DFT results

Crystal	Symmetry	System	Functional	Remark	E_f [eV]
LaFeSi3	I4mm	neutral Fe interstitial, 25-atom cell, from the pure elements	DFT-r2SCAN	-	0.99
Ti4VCrN6	C2/m	neutral N interstitial, 24-atom cell, from the pure elements	PET-OMat-S (machine-learned potential)	-	3.30
Ni₆AuAg₃In₂	P3m1, No. 156	neutral Ni vacancy (V_Ni) (next to 2 Ag, 1 Au, 3 In and 4 Ni), supercell size: 36 atoms, reference: pure elements	DFT-HSE06	doubtful: it includes the strain energy of another functional's geometry	0.43
HfTiV₂Se₈	-	neutral Hf on the vanadium site (Hf_V) in a sheet, supercell size: 36 atoms, reference: pure elements	BEEF-vdW	doubtful: it includes the strain energy of another functional's geometry	-1.56
BaIrSbO₆	P312, No. 149	neutral interstitial H atom (Hᵢ), supercell size: 27 atoms, reference: pure elements	r2SCAN+D3(BJ)-ATM	doubtful: it includes the strain energy of another functional's geometry	-0.64
TaRu₂RhAl₂	P4mm, No. 99	neutral Rh on the Al site (Rh_Al) (next to 5 Al, 4 Rh, 4 Ru and 1 Ta), supercell size: 48 atoms, reference: pure elements	DFT-PBEsol	doubtful	2.22
Mg₂YAg	Cmcm, No. 63	neutral interstitial B atom (Bᵢ), supercell size: 32 atoms, reference: pure elements	DFT-r2SCAN	-	0.98
ZrIrAs	P31m, No. 157	neutral As on the Ir site (As_Ir), supercell size: 27 atoms, reference: pure elements	MACE-MPA-0 (machine-learned potential)	-	1.47